Q: What does DFT-LDA give for TiVMoCo (No. 216) (remark: doubtful)?
A: The average Fermi velocity is 2.419 10⁵ m/s.

Task: estimate the PET-OMAD-S (machine-learned potential) result for Ti4MoIr3 (No. 139).
Answer: ΔEf -0.78 eV atom⁻¹